crystal & space group & case & method & remark & result \\
\hline
LuTaN2O & Ima2 & - & DFT (PBEsol) & - & transverse speed of sound in a polycrystal 3.141 km/s; elastic Debye temperature 455.7 K \\
Cs$_2$PbZn$_2$S$_4$ & C2/m & - & MACE-MPA-0+D3(BJ) (machine-learned potential) & - & volume 27.5 Å³/atom \\
Ba2SrSO6 & Fm-3m & - & TASK & - & mean electron mass 0.68 m_e \\
BaPdTe & P-6m2 & - & DFT (PBEsol) & without LO-TO splitting & top optical phonon 155 cm-1 \\
BaCaAu2 & P4/mmm & - & DFT (r2SCAN) & - & phonon-limited resistivity at 300 K 23.1 μΩ cm \\
AgCuAl$_2$O$_4$ & P$\bar{6}$m2 & (0001) biaxial strain, ε = -3.6% & r2SCAN+rVV10 & - & calculated band gap 1.21 eV \\
FrKF$_2$ & R$\bar{3}$m & (0001) biaxial strain, ε = -2.4% & DFT (PBEsol) & - & static permittivity 8.5 \\
Y2ScInN4 & Cmmm & +1.2% biaxial strain in the (001) plane & DFT (r2SCAN) & - & lowest optical phonon at the zone centre (negative if imaginary) 61.73 cm⁻¹ \\
Zr2S3Se & Pm & - & DD-PBE0 & - & calculated band gap 1.32 eV \\
Hf$_4$RuAlC$_2$ & P$\bar{6}$m2 & - & DFT (PBEsol) & - & bulk modulus 165 GPa \\
ZrW$_2$N$_3$ & Cm & - & DFT (r2SCAN) & - & density of states within about 0.2 eV of the Fermi level 0.312 states/eV per atom; Drude plasma energy (mean over directions) 3.849 eV; resistivity times mean free path, ρλ (mean over directions) 16.25 10⁻¹⁶ Ω m² \\
ordered WSi$_{0.5}$Ge$_{0.5}$ & P2/m & keeping the Ti$_2$SiGe lattice & r2SCAN+SOC & doubtful: a control may not isolate what it is meant to, or may not be quite as described & density of states within about 0.2 eV of the Fermi level 0.787 states/eV per atom; mean Fermi velocity 4.325 10⁵ m/s \\